First-principles data

When La on Ge's site in Ge4SeS3 (P-1) (an ordered alloy, on the 2i site with 3 S neighbours at a mean 2.44 Å) is calculated with r2SCAN+rVV10, the nearest-neighbour La–S distance, charge state +1 is 2.90 Å and the La dopant offset from the lattice site at q = +1 is 0.59 Å.